Simulation summary

Crystal & Case & Functional & Remark & Result \\
\hline
amorphous InGaZnO₄ generated with a cooling rate of 3 K/ps & O atom (bonded to 1 In, 1 Ga and 2 Zn; 2.87 Å from the defect) at an O vacancy holding one H (charge +1; as H on metal; the missing O was bonded to 2 Ga and 2 Zn; nearest metals Zn at 1.6 Å, Zn at 2.2 Å, Ga at 2.3 Å, Ga at 2.6 Å and Ga at 3.5 Å) & DFT-r2SCAN & not checked against measurements; a learned potential made the glass; without the cell's charged background, about 0.2 eV higher per unit of positive charge; with the core hole its sign may differ & O 1s BE shift (initial state only) vs. mean O BE of the defect-free film 0.09 eV; initial-state O 1s core-level shift (CLS) from the same atom's binding energy in the pristine structure -0.07 eV \\
amorphous In-Ga-Zn oxide (In:Ga:Zn = 1:3:6) & O atom (bonded to 1 Ga and 2 Zn; to 1 Ga and 3 Zn without the defect; 2.93 Å from the defect) at an O vacancy holding two H (charge 0; as two H on metals; the missing O was bonded to 1 Ga and 3 Zn; nearest metals Zn at 2.0 Å, Zn at 2.1 Å, Ga at 2.6 Å, Zn at 2.8 Å and Zn at 3.3 Å) & DFT-r2SCAN & not checked against measurements; a learned potential made the glass; with the core hole its sign may differ & O 1s BE shift (initial state only) vs. mean O BE of the defect-free film -0.91 eV; initial-state O 1s core-level shift (CLS) from the same atom's binding energy in the pristine structure -0.75 eV \\
amorphous phase of In-Ga-Zn-O with 5:1:3 cation stoichiometry & O atom (bonded to 1 In, 1 Ga and 1 Zn; 3.51 Å from the defect) at an O vacancy (charge 0; the missing O was bonded to 4 In; nearest metals In at 1.8 Å, In at 2.2 Å, In at 2.3 Å, In at 2.5 Å and In at 3.7 Å) & DFT-r2SCAN & not checked against measurements; a learned potential made the glass; with the core hole its sign may differ & O 1s BE shift (initial state only) vs. mean O BE of the defect-free film 0.08 eV; initial-state O 1s core-level shift (CLS) from the same atom's binding energy in the pristine structure 0.15 eV \\
amorphous phase of In-Ga-Zn-O with 5:1:6 cation stoichiometry & O atom (bonded to 2 In and 1 Zn; 1.56 Å from the defect) at an O vacancy holding two H (charge +2; as one H on metal and a hydroxyl; the missing O was bonded to 1 In, 1 Ga and 1 Zn; nearest metals Zn at 1.7 Å, Ga at 2.0 Å, In at 2.8 Å, Zn at 3.3 Å and Zn at 3.3 Å) & DFT-r2SCAN & not checked against measurements; a learned potential made the glass; without the cell's charged background, about 0.2 eV higher per unit of positive charge; with the core hole its sign may differ & O 1s BE shift (initial state only) vs. mean O BE of the defect-free film 0.19 eV; initial-state O 1s core-level shift (CLS) from the same atom's binding energy in the pristine structure 0.73 eV \\
amorphous In-Ga-Zn oxide (In:Ga:Zn = 2:2:1) & O atom (bonded to 1 In, 1 Ga and 1 Zn; 3.90 Å from the defect) at interstitial H (charge +1; as a hydroxyl; nearest metals In at 2.3 Å, In at 2.6 Å, In at 2.7 Å, In at 2.7 Å and Ga at 3.0 Å) & DFT-r2SCAN & not checked against measurements; a learned potential made the glass; includes a lasting rearrangement of the glass; without the cell's charged background, about 0.2 eV higher per unit of positive charge; with the core hole its sign may differ & O 1s BE shift (initial state only) vs. mean O BE of the defect-free film -0.19 eV; initial-state O 1s core-level shift (CLS) from the same atom's binding energy in the pristine structure -0.13 eV \\
amorphous phase of In-Ga-Zn-O with 1:3:2 cation stoichiometry & O atom (bonded to 2 Ga and 1 Zn; 3.78 Å from the defect) at interstitial H (charge -1; as a hydroxyl; nearest metals Zn at 2.4 Å, In at 2.7 Å, In at 2.8 Å, Ga at 2.8 Å and Ga at 3.0 Å) & DFT-r2SCAN & not checked against measurements; a learned potential made the glass; it may ionize in a larger cell; metals trap two of the electrons, and in HSE06 such forms are almost never as stable as charge +1; without the cell's charged background, about 0.2 eV higher per unit of positive charge; with the core hole its sign may differ & O 1s BE shift (initial state only) vs. mean O BE of the defect-free film 0.21 eV; initial-state O 1s core-level shift (CLS) from the same atom's binding energy in the pristine structure 0.08 eV \\
a-In-Ga-O (cation ratio In:Ga = 1:5) & O atom (neighbours Ga at 1.87 Å (which has 4 O), Ga at 1.89 Å (4 O), In at 2.11 Å (5 O); 2.23 Å from the defect) at an O vacancy (charge 0; the missing O was bonded to 3 Ga; nearest metals Ga at 1.5 Å, Ga at 1.6 Å, Ga at 2.3 Å, In at 3.1 Å and Ga at 3.4 Å) & DFT-r2SCAN & not checked against measurements; a learned potential made the glass; with the core hole its sign may differ & O 1s BE shift (initial state only) vs. mean O BE of the defect-free film 0.66 eV; initial-state O 1s core-level shift (CLS) from the same atom's binding energy in the pristine structure 0.64 eV \\
In₂O₃ (amorphous) & O atom (bonded to 3 In; 2.93 Å from the defect) at an O vacancy holding one H (charge +1; as H on metal; the missing O was bonded to 3 In; nearest metals In at 2.2 Å, In at 2.2 Å, In at 2.3 Å, In at 3.8 Å and In at 3.8 Å) & DFT-r2SCAN & not checked against measurements; a learned potential made the glass; without the cell's charged background, about 0.2 eV higher per unit of positive charge; with the core hole its sign may differ & O 1s BE shift (initial state only) vs. mean O BE of the defect-free film 0.11 eV; initial-state O 1s core-level shift (CLS) from the same atom's binding energy in the pristine structure 0.13 eV \\
amorphous phase of In-Ga-Zn-O with 3:1:2 cation stoichiometry & O atom (bonded to 2 In, 1 Ga and 1 Zn; to 1 In, 1 Ga and 1 Zn without the defect; 3.27 Å from the defect) at an O vacancy holding one H (charge +1; as H on metal; the missing O was bonded to 3 In; nearest metals In at 2.0 Å, In at 2.3 Å, In at 2.5 Å, Zn at 3.6 Å and In at 3.7 Å) & DFT-r2SCAN & not checked against measurements; a learned potential made the glass; without the cell's charged background, about 0.2 eV higher per unit of positive charge; with the core hole its sign may differ & O 1s BE shift (initial state only) vs. mean O BE of the defect-free film 0.25 eV; initial-state O 1s core-level shift (CLS) from the same atom's binding energy in the pristine structure 0.23 eV \\
amorphous Ga2O3 & O atom (bonded to 3 Ga; 3.36 Å from the defect) at interstitial H (charge +1; as a hydroxyl; nearest metals Ga at 2.3 Å, Ga at 2.4 Å, Ga at 2.5 Å, Ga at 2.7 Å and Ga at 3.1 Å) & DFT-r2SCAN & not checked against measurements; a learned potential made the glass; without the cell's charged background, about 0.2 eV higher per unit of positive charge; with the core hole its sign may differ & O 1s BE shift (initial state only) vs. mean O BE of the defect-free film -0.27 eV; initial-state O 1s core-level shift (CLS) from the same atom's binding energy in the pristine structure 0.33 eV \\
amorphous In-Zn oxide (In:Zn = 1:5) & O atom (neighbours Zn at 1.92 Å (which has 4 O), Zn at 1.98 Å (4 O), Zn at 2.01 Å (4 O), In at 2.25 Å (5 O)), defect-free, quenched sample 1 & DFT-r2SCAN & not checked against measurements; a learned potential made the glass & O 1s BE shift (initial state only) vs. mean O BE of the defect-free film 0.06 eV \\
a-In-Zn-O (cation ratio In:Zn = 1:1) & O atom (bonded to 1 In and 2 Zn; 3.49 Å from the defect) at interstitial H (charge -1; as a hydroxyl; nearest metals Zn at 2.5 Å, Zn at 2.6 Å, Zn at 2.7 Å, In at 2.8 Å and Zn at 3.0 Å) & DFT-r2SCAN & not checked against measurements; a learned potential made the glass; it may ionize in a larger cell; metals trap two of the electrons, and in HSE06 such forms are almost never as stable as charge +1; includes a lasting rearrangement of the glass; without the cell's charged background, about 0.2 eV higher per unit of positive charge; with the core hole its sign may differ & O 1s BE shift (initial state only) vs. mean O BE of the defect-free film -0.54 eV; initial-state O 1s core-level shift (CLS) from the same atom's binding energy in the pristine structure -0.39 eV \\
amorphous In-Zn oxide (In:Zn = 1:3) & O atom (bonded to 4 Zn; 2.89 Å from the defect) at interstitial H (charge -1; as a hydroxyl; nearest metals Zn at 2.3 Å, Zn at 2.5 Å, Zn at 2.6 Å, In at 2.7 Å and Zn at 3.0 Å) & DFT-r2SCAN & not checked against measurements; a learned potential made the glass; it may ionize in a larger cell; metals trap two of the electrons, and in HSE06 such forms are almost never as stable as charge +1; without the cell's charged background, about 0.2 eV higher per unit of positive charge; with the core hole its sign may differ & O 1s BE shift (initial state only) vs. mean O BE of the defect-free film -0.08 eV; initial-state O 1s core-level shift (CLS) from the same atom's binding energy in the pristine structure -0.15 eV \\
amorphous In-Ga-Zn oxide (In:Ga:Zn = 3:1:1) & O atom (bonded to 2 In and 2 Zn; 2.86 Å from the defect) at an O vacancy holding one H (charge +1; as H on metal; the missing O was bonded to 3 In; nearest metals In at 2.0 Å, In at 2.1 Å, In at 2.2 Å, In at 3.2 Å and Ga at 3.6 Å) & DFT-r2SCAN & not checked against measurements; a learned potential made the glass; without the cell's charged background, about 0.2 eV higher per unit of positive charge; with the core hole its sign may differ & O 1s BE shift (initial state only) vs. mean O BE of the defect-free film -0.11 eV; initial-state O 1s core-level shift (CLS) from the same atom's binding energy in the pristine structure 0.14 eV \\
amorphous phase of In-Ga-Zn-O with 1:1:2 cation stoichiometry & O atom (bonded to 1 Ga and 3 Zn; 3.46 Å from the defect) at interstitial H (charge -1; as a hydroxyl; nearest metals In at 2.5 Å, In at 2.6 Å, Zn at 2.6 Å, Zn at 2.8 Å and In at 2.9 Å) & DFT-r2SCAN & not checked against measurements; a learned potential made the glass; metals trap two of the electrons, and in HSE06 such forms are almost never as stable as charge +1; without the cell's charged background, about 0.2 eV higher per unit of positive charge; with the core hole its sign may differ & O 1s BE shift (initial state only) vs. mean O BE of the defect-free film -0.70 eV; initial-state O 1s core-level shift (CLS) from the same atom's binding energy in the pristine structure -0.20 eV \\
amorphous phase of In-Ga-Zn-O with 2:1:3 cation stoichiometry & O atom (bonded to 1 In, 1 Ga and 2 Zn; 3.56 Å from the defect) at interstitial H (charge +1; as a hydroxyl; nearest metals Zn at 2.5 Å, In at 2.7 Å, In at 2.7 Å, In at 2.7 Å and Zn at 2.9 Å) & DFT-r2SCAN & not checked against measurements; a learned potential made the glass; includes a lasting rearrangement of the glass; without the cell's charged background, about 0.2 eV higher per unit of positive charge; with the core hole its sign may differ & O 1s BE shift (initial state only) vs. mean O BE of the defect-free film 0.04 eV; initial-state O 1s core-level shift (CLS) from the same atom's binding energy in the pristine structure 0.13 eV \\
a-Ga-Zn-O (cation ratio Ga:Zn = 1:5) & O atom (bonded to 3 Zn; 2.77 Å from the defect) at interstitial H (charge +1; as a hydroxyl; nearest metals Zn at 2.3 Å, Zn at 2.4 Å, Zn at 2.5 Å, Zn at 2.7 Å and Zn at 3.0 Å) & DFT-r2SCAN & not checked against measurements; a learned potential made the glass; without the cell's charged background, about 0.2 eV higher per unit of positive charge; with the core hole its sign may differ & O 1s BE shift (initial state only) vs. mean O BE of the defect-free film -0.89 eV; initial-state O 1s core-level shift (CLS) from the same atom's binding energy in the pristine structure 0.05 eV \\
amorphous Ga-Zn oxide (Ga:Zn = 1:2) & O atom (bonded to 4 Zn; 3.80 Å from the defect) at interstitial H (charge -1; as a hydroxyl; nearest metals Zn at 2.4 Å, Ga at 2.5 Å, Zn at 2.5 Å, Zn at 2.5 Å and Ga at 3.0 Å) & DFT-r2SCAN & not checked against measurements; a learned potential made the glass; metals trap two of the electrons, and in HSE06 such forms are almost never as stable as charge +1; without the cell's charged background, about 0.2 eV higher per unit of positive charge; with the core hole its sign may differ & O 1s BE shift (initial state only) vs. mean O BE of the defect-free film -0.43 eV; initial-state O 1s core-level shift (CLS) from the same atom's binding energy in the pristine structure 0.01 eV \\
amorphous phase of In-Ga-Zn-O with 10:1:1 cation stoichiometry & O atom (bonded to 4 In; 3.87 Å from the defect) at an O vacancy (charge 0; the missing O was bonded to 2 In and 1 Ga; nearest metals In at 1.7 Å, In at 1.8 Å, Ga at 2.2 Å, In at 3.6 Å and Zn at 3.8 Å) & DFT-r2SCAN & not checked against measurements; a learned potential made the glass; it may ionize in a larger cell; with the core hole its sign may differ & O 1s BE shift (initial state only) vs. mean O BE of the defect-free film 0.34 eV; initial-state O 1s core-level shift (CLS) from the same atom's binding energy in the pristine structure 0.09 eV \\